Computed values

wurtzite GaN, point defect Ge_Ga, in the growth that favours it most | r2SCAN with HSE06 band edges (remark: further charges may be stable) | formation energy with Fermi level at valence band top (charge +1): -1.39 eV | formation energy with Fermi level at valence band top (charge 0): 1.78 eV
YAG (Al₅O₁₂Y₃), point defect V_Y, in the growth that favours it most | r2SCAN with HSE06 band edges | formation energy with Fermi level at valence band top (charge +3): 6.02 eV | formation energy with Fermi level at valence band top (charge -2): 9.51 eV | formation energy with Fermi level at valence band top (charge -3): 12.24 eV
I₅Rb₃Tl₂ (C2/m, #12), point defect Te_I, site 2c at 0 0 0.5, in the growth that favours it most | r2SCAN+rVV10 with HSE06 band edges | formation energy with Fermi level at valence band top (charge +1): 0.58 eV | formation energy with Fermi level at valence band top (charge 0): 0.84 eV | formation energy with Fermi level at valence band top (charge -1): 2.42 eV
Sc3GaTe6 (Cmc21), Si on Ga's site, in the growth that favours it most | r2SCAN+rVV10 with HSE06 band edges | formation energy with Fermi level at valence band top (charge +1): 0.08 eV | formation energy with Fermi level at valence band top (charge -1): 1.63 eV
Mg₃Se₂Te (Cc, #9), point defect Hᵢ, in the growth that favours it most | r2SCAN+rVV10 with HSE06 band edges | formation energy with Fermi level at valence band top (charge +1): 0.55 eV | formation energy with Fermi level at valence band top (charge -1): 3.50 eV
Ba13Sn8Si6As22 (I-42m), As on Si's site, site 4d at 0 0.5 0.25, in the growth that favours it most | r2SCAN+rVV10 with HSE06 band edges | formation energy with Fermi level at valence band top (charge +1): 0.35 eV | formation energy with Fermi level at valence band top (charge 0): 1.25 eV | formation energy with Fermi level at valence band top (charge -1): 2.25 eV
DyRbS₂ (R-3m, #166), point defect Ba_Rb, in the growth that favours it most | r2SCAN+rVV10 with HSE06 band edges | formation energy with Fermi level at valence band top (charge +1): -2.45 eV | formation energy with Fermi level at valence band top (charge 0): 0.68 eV
AlIn₃Sb₄ (I-42m, #121), point defect Hᵢ, in the growth that favours it most | r2SCAN+rVV10 with HSE06 band edges | formation energy with Fermi level at valence band top (charge +1): 1.48 eV | formation energy with Fermi level at valence band top (charge -1): 2.24 eV
La3CuGeS7 (P63), Mg on La's site, in the growth that favours it most | r2SCAN with HSE06 band edges (remark: further charges may be stable) | formation energy with Fermi level at valence band top (charge +1): 2.11 eV | formation energy with Fermi level at valence band top (charge 0): 1.68 eV | formation energy with Fermi level at valence band top (charge -1): 2.31 eV
tetragonal perovskite O₃SrZr, point defect Zr_Sr, in the growth that favours it most | r2SCAN with HSE06 band edges (remark: further charges may be stable; The perfect crystal gains by a distortion that a defect or a carrier set off in another calculation, so it is probably unstable at 0 K, and these numbers are for the undistorted form) | formation energy with Fermi level at valence band top (charge +2): -7.05 eV | formation energy with Fermi level at valence band top (charge +1): -2.54 eV | formation energy with Fermi level at valence band top (charge 0): 2.63 eV
Al₂As₄Sr₃ (C2/c, #15), point defect Srᵢ, in the growth that favours it most | r2SCAN+rVV10 with HSE06 band edges | formation energy with Fermi level at valence band top (charge +2): 1.42 eV
Ca₂HfO₆Zr (P2₁/c, #14), point defect Li_Ca, in the growth that favours it most | r2SCAN with HSE06 band edges | formation energy with Fermi level at valence band top (charge +2): 0.79 eV | formation energy with Fermi level at valence band top (charge 0): 1.96 eV | formation energy with Fermi level at valence band top (charge -1): 2.93 eV